Calculated properties

We ran DFT (PBEsol) on GaAl2P2N (I-4m2) and found that its calculated band gap is 0.35 eV. When CdHg3Te4 (P-43m) is calculated with r2SCANh, the calculated band gap is 0.44 eV. We ran HSE06 hybrid DFT on zinc-blende CdSe (F-43m) and found that its calculated band gap is 1.23 eV. When it is measured, the band gap is 1.7 eV (sphalerite, 300 K, direct). When RhCuAg<sub>2</sub> (P4/mmm, #123) is calculated with WC, the calculated band gap is 0.00 eV.